Formula  Space group  System  Method  Remark  Result
Pd2SnBi  #59  -  r2SCAN  -  formation enthalpy -0.4 eV/atom
CaYAlO4  #160  -  r2SCAN  -  shear modulus G 31 GPa; Young's modulus (Y) 88 GPa
Co5Ir2(111) surface  #12  -  r2SCAN  -  surface formation energy 2.4 J/m²
Zn35MnO36  P3m1  -  r2SCAN  the magnetic order is undecided  total magnetic moment per atom 0.1 μB per atom
Au3Al2  #62  -  r2SCAN  -  total magnetic moment per atom 0.0 μB per atom
Sr8Mg40Ge16B  #69  no spin  r2SCAN  -  D_calc 3.13 g/cm^3; cohesion energy 2.62 eV/atom; D(E_F) 0.27 per eV per atom
Zr3TiO8  P1  -  r²SCAN+rVV10  -  bulk modulus B 202 GPa
Sr7Cu8MgO16  Cm  -  r²SCAN+U  -  D_calc 5.62 g/cm^3
Mg2Ag5Sn  #55  -  r²SCAN+rVV10  -  computed band gap 0.0 eV
Ba2Cd3Bi4  #64  -  r2SCAN  -  total magnetic moment per atom 0.0 μB per atom
TmNiIr  #74  -  r2SCAN  -  mean atomic volume 16 Å³ per atom
CdAlSbTe  #29  -  r²SCAN+rVV10  -  shear modulus G 21 GPa; Young's modulus (Y) 55 GPa
full-Heusler Fe2VAl(210) surface  -  no spin  PBEsol  -  surface formation energy 3.5 J/m²
alpha-Ta5Si3(112) surface  -  -  r2SCAN  -  surface formation energy 2.5 J/m²
RaTaS3(11-20) surface  #194  -  r²SCAN+rVV10  -  work function Φ 3.8 eV
Ni5Pd3  #123  -  r2SCAN  -  formation enthalpy 0.0 eV/atom
Cs6OBr4  R-3c  (01-11) surface  r²SCAN+rVV10  -  surface formation energy 0.3 J/m²
AgIn3P2Te2  P-4m2  -  r2SCAN  -  bulk modulus B 53 GPa
CaAg2Ga(110) surface  #62  -  r2SCAN  -  surface formation energy 0.9 J/m²
Er2Ti2O7  Fd-3m  -  r2SCAN  4f levels left out  computed band gap 3.3 eV
LaZn2PN4  #121  start: r²SCAN  GW (G0W0@r²SCAN)  -  computed band gap 3.5 eV
Mg3Ag4In  #166  -  r2SCAN  -  formation enthalpy -0.2 eV/atom
MgMnSi2O6  #15  neutral missing O atom (VO), O-rich  r²SCAN+U  -  energy of formation 6.0 eV
ordered HgTe0.25S0.75  #31  -  r²SCAN+rVV10  -  elongation of the Wulff shape 1.44; flatness of the Wulff construction 1.015; relative area of the most exposed facet family in the Wulff construction 21 %; Wulff-averaged surface energy 0.30 J/m²; energy of formation of a 5 nm nanocrystal -0.108 eV/atom; Wulff crystal sphericity 0.92